We ran DFT (LDA) on the (110) Ga1 Ni3 Zn2 surface (P4/mmm) (thickness t = 5.9 Å) and found that its density of states within about 0.2 eV of the Fermi energy is 0.565 states/eV per atom.
We ran DFT-PBEsol on the (11-20) Hg1 S2 Zn1 surface (P3m1) (thickness t = 5.9 Å) and found that its valence band maximum below the vacuum level is 6.0 eV.
We ran DFT-r2SCAN on the (001) Ni3 Sn4 surface (C2/m) (thickness t = 5.1 Å) and found that its work function is 4.4 eV.
When the point defect V_N[0] (next to 1 B) in Al1 B2 N3 (Cm) (30 atoms per supercell) is calculated with PBE0@PBE (remark: doubtful), the calculated maximum gap around the Fermi energy is 1.973 eV.